We ran r²SCAN+rVV10 on La₆Sn₂Te₃Se in C2/m, monoclinic and found that its Sn 5p electron count per atom (filled states) is 3.0, its occupied Sn 5p band centre relative to EF is -1.34 eV, its Te 5s electron count per atom (filled states) is 1.6, its occupied Te 5s band centre relative to EF is -11.94 eV, its Te 5p electron count per atom (filled states) is 4.4 and its occupied Te 5p band centre relative to EF is -3.67 eV.
When La₂Cu₄ZnSn in P-3m1, trigonal is calculated with DFT-r2SCAN, the volume-normalized absorption cross section of a small nanosphere in water (400–700 nm) is 21 μm²/μm³ and the volume-normalized absorption cross section of a small nanosphere in water (700–1350 nm) is 6.4 μm²/μm³.
When Sc₂Mg₂Co in I4/mmm, tetragonal is calculated with DFT-r2SCAN, the calculated bandgap is 0.00 eV.
When CsAg₂Br₃ in Cmcm, orthorhombic is calculated with DFT-HSE06, the calculated bandgap is 3.31 eV.
We ran DFT-r2SCAN on La6FeSn2S14 in P3 and found that its depth of the opposite-spin VBM below the overall VBM is 0.71 eV and its opposite-spin conduction band edge above the CBM is 0.58 eV.
When Rb₂CuF₆ in I4/mmm, tetragonal is calculated with DFT-r2SCAN, the Cu–F nearest-neighbor distance is 1.75 Å and the Rb–F nearest-neighbor distance is 2.97 Å.
We ran DFT-r2SCAN on Ca₂PdPt₄Ga₃ in P-4m2, tetragonal and found that its imaginary part of the dielectric constant due to interband transitions at 0.5 eV is 98, its imaginary part of the dielectric constant due to interband transitions at 0.75 eV is 43, its imaginary part of the dielectric constant due to interband transitions at 1 eV is 43, its imaginary part of the dielectric constant due to interband transitions at 1.25 eV is 33, its imaginary part of the dielectric constant due to interband transitions at 1.5 eV is 24 and its imaginary part of the dielectric constant due to interband transitions at 2 eV is 16.
When MnIn₂Se₂S₂ in R3m, rhombohedral is calculated with r²SCAN+rVV10, the main component Vzz of the EFG tensor at Mn is 6.86 ×10²¹ V/m², the asymmetry parameter of the electric field gradient at Mn is 0.05, the abs(CQ) for Mn is 54.7 MHz and the highest-frequency Mn NQR line is 16.4 MHz.